DFT results

compound	space group	system	method	remark	result
Zr$_3$AgZn$_2$	P4/mmm, #123	-	DFT (r2SCAN)	doubtful: it relaxed to a cell whose proportions differ from the given one's by over 8%	mean density of states in a window of roughly ±0.2 eV centred on E$_F$ 0.565 states/eV per atom; unscreened plasma energy averaged over polarisation directions 3.279 eV; intraband plasma energy for polarisation parallel to the basal plane 3.415 eV; intraband plasma energy for polarisation parallel to the c axis 2.990 eV; directionally averaged resistivity–mean free path product 19.15 10⁻¹⁶ Ω m²; basal-plane ρλ 17.10 10⁻¹⁶ Ω m²
perovskite Ti$_3$AlC	-	-	r2SCAN-L	-	mean density of states in a window of roughly ±0.2 eV centred on E$_F$ 0.596 states/eV per atom
KAgSbCl$_6$	C2, #5	-	DFT-LDA	doubtful: it relaxed to a cell whose proportions differ from the given one's by over 8%	mean density of states in a window of roughly ±0.2 eV centred on E$_F$ 0.780 states/eV per atom
VNb$_4$	R-3m, #166	lattice fixed to that of VMo$_4$	HSEsol+SOC	-	mean density of states in a window of roughly ±0.2 eV centred on E$_F$ 1.179 states/eV per atom
TiIrCoAl	F-43m, #216	lattice fixed to that of HfIrCoAl	hybrid DFT (HSE06)	-	mean density of states in a window of roughly ±0.2 eV centred on E$_F$ 0.227 states/eV per atom; electron spin polarization in an energy window around E$_F$ 100 %; maximum site-projected spin moment 1.738 μB
CaZnGe	F-43m, #216	lattice fixed to that of CaZnSn	hybrid DFT (HSE06)	-	mean density of states in a window of roughly ±0.2 eV centred on E$_F$ 0.057 states/eV per atom
LuMn2Sb2	P-3m1	-	r2SCAN+SOC	-	mean density of states in a window of roughly ±0.2 eV centred on E$_F$ 0.503 states/eV per atom; maximum site-projected spin moment 3.861 μB; maximum absolute site-resolved orbital moment m$_{orb}$ 0.023 μB
Hf$_3$Se$_4$Te$_2$	C2/m, #12	(100) biaxial strain, ε = -4.5%	optB88-vdW	-	mean density of states in a window of roughly ±0.2 eV centred on E$_F$ 0.184 states/eV per atom; strain energy 24.74 meV/atom; mean in-plane stress σ$_∥$ (positive = tensile) -2.494 GPa
HfSnSe2Te2	P-3m1	-3.6% uniaxial strain along [0001], other dimensions held	rev-vdW-DF2	-	mean density of states in a window of roughly ±0.2 eV centred on E$_F$ 0.188 states/eV per atom; strain energy 4.731 meV/atom; axial stress under uniaxial loading (tensile positive) -1.493 GPa
Ta3Cr5	P4/mmm	-	HISS+SOC	-	mean density of states in a window of roughly ±0.2 eV centred on E$_F$ 0.397 states/eV per atom
MgLaCu$_2$Ge$_2$	P-3m1, #164	-	WC	-	mean density of states in a window of roughly ±0.2 eV centred on E$_F$ 0.389 states/eV per atom
RhSn	P6$_3$/mmc, #194	-	DFT (r2SCAN)	-	mean density of states in a window of roughly ±0.2 eV centred on E$_F$ 0.358 states/eV per atom; mean Fermi velocity ⟨v$_F$⟩ 8.160 10⁵ m/s; unscreened plasma energy averaged over polarisation directions 6.247 eV; intraband plasma energy for polarisation parallel to the basal plane 7.043 eV; directionally averaged resistivity–mean free path product 11.52 10⁻¹⁶ Ω m²; basal-plane ρλ 9.223 10⁻¹⁶ Ω m²
PbSn	R-3m, #166	-2% axial strain in the [1-100] direction	DFT (PBEsol)	-	mean density of states in a window of roughly ±0.2 eV centred on E$_F$ 0.187 states/eV per atom; strain energy 1.742 meV/atom; axial stress under uniaxial loading (tensile positive) -0.749 GPa
TiAg$_5$	P4/mmm, #123	-	rev-vdW-DF2	-	mean density of states in a window of roughly ±0.2 eV centred on E$_F$ 0.702 states/eV per atom
ScCo$_2$ZnGe$_2$	P-3m1, #164	-	DFT (PBEsol)	-	mean density of states in a window of roughly ±0.2 eV centred on E$_F$ 0.596 states/eV per atom; Voigt–Reuss–Hill shear modulus 60.26 GPa; aggregate Young's modulus Y (VRH) 157.1 GPa; c$_{11}$ 273.4 GPa; c$_{12}$ 111.8 GPa; c$_{13}$ 74.50 GPa
Ge$_2$Sn	I-4m2, #119	-	DFT-LDA	-	mean density of states in a window of roughly ±0.2 eV centred on E$_F$ 0.078 states/eV per atom
AgRh$_4$Ti$_5$	P4/mmm, #123	-	DFT-LDA	-	mean density of states in a window of roughly ±0.2 eV centred on E$_F$ 1.212 states/eV per atom
V$_4$PdZn	P4/mmm, #123	lattice fixed to that of V$_4$NiZn	DFT (r2SCAN)	-	mean density of states in a window of roughly ±0.2 eV centred on E$_F$ 0.896 states/eV per atom
Cu$_2$CdVS$_2$Se$_2$	Fmm2, #42	lattice fixed to that of Cu$_2$CdSnS$_2$Se$_2$	HISS	doubtful: the run may have ended in a false, metastable or unconverged electronic or spin state	mean density of states in a window of roughly ±0.2 eV centred on E$_F$ 0.168 states/eV per atom; electron spin polarization in an energy window around E$_F$ 99.65 %; maximum site-projected spin moment 1.827 μB
NbW$_3$MoC$_5$	P3m1, #156	-	DFT (r2SCAN)	-	mean density of states in a window of roughly ±0.2 eV centred on E$_F$ 0.258 states/eV per atom
Ru$_3$CN$_2$	Amm2, #38	lattice fixed to that of Ta$_3$CN$_2$	DFT (PBEsol)	-	mean density of states in a window of roughly ±0.2 eV centred on E$_F$ 0.733 states/eV per atom
LaAuAl	P-62m, #189	-	DFT (PBEsol)	-	mean density of states in a window of roughly ±0.2 eV centred on E$_F$ 0.508 states/eV per atom; Voigt–Reuss–Hill shear modulus 34.55 GPa; aggregate Young's modulus Y (VRH) 90.93 GPa; c$_{11}$ 110.9 GPa; c$_{12}$ 44.88 GPa; c$_{13}$ 81.46 GPa
CdPbAsSb	Cc, #9	-	DFT (r2SCAN)	-	mean density of states in a window of roughly ±0.2 eV centred on E$_F$ 0.057 states/eV per atom
IrGe	Pnma, #62	lattice fixed to that of IrSi	DFT-LDA	-	mean density of states in a window of roughly ±0.2 eV centred on E$_F$ 0.454 states/eV per atom